DFT (LDA) run on gray selenium, Li_i[0] defect, referenced to the elemental phases, 27 atoms per supercell, biaxial ε_∥ = +3% in (0001) (remark: doubtful: it includes the strain energy of another functional's geometry) finished: E_f = -1.07 eV
DFT (PBEsol) run on germanium (Ge) (No. 164), Ge_i[0] defect, 36-atom cell, chemical potentials of the pure elements (remark: doubtful) finished: E_f = 2.41 eV
PET-OMAD-S (machine-learned potential) run on ordered Cd0.5Mg0.5S0.5Se0.5 (No. 160), V_S[0] defect, 28-atom cell, chemical potentials of the pure elements finished: E_f = 3.05 eV
PET-OMat-S (machine-learned potential) run on AgAl3 (P4/mmm), neutral Al interstitial, under -1% of biaxial strain in the (001) plane, 32-atom cell, Ag-rich finished: E_f = 2.70 eV
MACE-MPA-0 (machine-learned potential) run on TiNbSr2O6 (No. 123), V_Sr[0] defect, 30-atom cell, chemical potentials of the pure elements finished: E_f = 2.83 eV
rev-vdW-DF2 run on Ge2SbAsTe5 (No. 156), As_Ge[0] defect (site 2 of 2), 36-atom cell, chemical potentials of the pure elements finished: E_f = 0.69 eV
AM05 run on ordered Mg0.5Zn0.5O (No. 12), Mg_Zn[0] defect, 32-atom cell, chemical potentials of the pure elements (remark: doubtful: it includes the strain energy of another functional's geometry) finished: E_f = -2.66 eV
PET-OMat-S (machine-learned potential) run on ordered Mg0.5Cd0.5S (No. 166), V_S[0] defect, 28-atom cell, chemical potentials of the pure elements finished: E_f = 2.42 eV